rhombohedral magnesium cadmium zinc oxide MgCdZn₂O₄ in R3m by r²SCAN (remark: doubtful) -> static permittivity 9
cubic lithium titanium ruthenium phosphide LiTiRuP in F4̄3m by PBEsol -> bulk modulus 179 GPa
trigonal hafnium titanium oxide Hf₂Ti₂O in P3̄m1 by r²SCAN (remark: without LO-TO splitting) -> top optical phonon 451 cm-1
Hf6Al3CN2 in C2/m by PBEsol -> volume 16 Å³/atom
monoclinic lanthanum telluride LaTe₂ in C2/m by PBEsol -> lowest optical phonon at the zone centre (negative if imaginary) 39.40 cm⁻¹
Cu2TlBSe4 in I-4 by evGW@r2SCAN -> calculated band gap 0.4 eV
rhombohedral vanadium molybdenum fluoride VMoF₆ in R3̄, uniaxial [112̄0] strain of +2.25% by HSE06 -> net moment 0.6 μB/atom
orthorhombic Ti-Mn-Ir-Ni compound TiMnIrNi in Pmmm by r²SCAN (remark: not the ground state) -> net moment 1.0 μB/atom